We ran DFT-r2SCAN on a (11-20)-oriented surface of rhombohedral ZrTiPt2Si2 (zirconium titanium platinum silicide) (R3m) (6.3 Å thin film) and found that its mean nearest-neighbour (NN) spacing is 2.486 angstrom, its z_max − z_min of the slab's atomic positions is 4.541 angstrom and its shortest interatomic distance is 2.400 angstrom. When the tetragonal Pt-Ni compound Pt2Ni3 (110) surface (I4/mmm) (5.7 Å thin film) is calculated with DFT-r2SCAN, the mean nearest-neighbour (NN) spacing is 2.441 angstrom, the z_max − z_min of the slab's atomic positions is 3.849 angstrom and the shortest interatomic distance is 2.348 angstrom. When a neutral oxygen vacancy (V_O) (site 2 of 5) in monoclinic Sc2AlNbO7 (scandium aluminum niobium oxide) (Cm) (calculated in a cell of 33 atoms) is calculated with DSH, the calculated largest gap near EF is 3.870 eV and the calculated highest occupied to lowest unoccupied eigenvalue gap is 3.393 eV. When orthorhombic Sr-Mg-Rh compound SrMg2Rh (Cmcm) is calculated with DFT-HSE06, the DOS within ~0.4 eV of EF is 0.415 states/eV per atom. We ran MACE-MPA-0 (machine-learned potential) on a neutral Cs vacancy in CsLaSTe (R3m) (28-atom cell, from the pure elements) and found that its formation energy E_f is 2.13 eV. We ran DFT-r2SCAN on the (110) surface of Sr4Mg3 (I4/mmm) (8.6 Å film) and found that its mean nearest-neighbour (NN) spacing is 3.440 angstrom, its z_max − z_min of the slab's atomic positions is 6.117 angstrom and its shortest interatomic distance is 3.107 angstrom. When W substituting for Si (site 2 of 2) in SiSe2 (P21/c) (1 in 8) is calculated with HISS (remark: doubtful), the calculated largest gap near EF is 1.601 eV. Measurements on undoped SiSe2 (phase not stated) find a band gap of 2.4 eV. When the tetragonal Nb-Au compound Nb3Au2 (110) surface (I4/mmm) (9.5 Å thin film) is calculated with DFT-r2SCAN, the DOS within ~0.2 eV of EF is 0.692 states/eV per atom. We ran DFT-r2SCAN on a neutral rubidium vacancy (V_Rb) (site 1 of 2) in triclinic RbS2Sb (P-1) (calculated in a cell of 32 atoms) and found that its net spin magnetisation per cell is 1 μB and its max. atomic spin moment ms is 0.195 μB. When a neutral native aluminum interstitial (Al_i) in rhombohedral In3Al5P8 (indium aluminum phosphide) (R3m) (calculated in a cell of 48 atoms) is calculated with TM, the calculated largest gap near EF is 0.549 eV and the calculated highest occupied to lowest unoccupied eigenvalue gap is 0.000 eV. We ran DFT-r2SCAN on the (010) surface of SrCa2Te3 (Immm) (12.8 Å film) and found that its specific surface energy is 0.33 J/m². We ran DFT-PBEsol on a neutral magnesium vacancy (V_Mg) (next to 3 Ni and 5 Rh) in rhombohedral Mg-Rh-Ni compound Mg4Rh3Ni (R-3m) (relative to the pure elements, supercell of 32 atoms) and found that its formation energy E_f is 3.32 eV. When a (10-11)-oriented surface of trigonal BaCa2P2 (barium calcium phosphide) (P-3m1) (3.6 Å thin film) is calculated with vdW-DF2, the electron affinity is 2.61 eV. When a neutral P vacancy (site 1 of 2) in In2PSb (P-3m1) (36-atom cell, from the pure elements) is calculated with DFT-PBEsol (remark: doubtful), the formation energy E_f is 0.67 eV. When the (110) surface of MgRh2Al (P4/mmm) (4.2 Å film) is calculated with SCAN+rVV10, the vacuum work function is 4.51 eV. We ran DFT-r2SCAN on Cu4Al3GaTe8 (C2) and found that its harmonic mean of the directional hole effective masses is 0.269 m0 and its E_mix (ref. CuGaTe2 and CuAlTe2, both I-42d) is 0.348 meV/atom.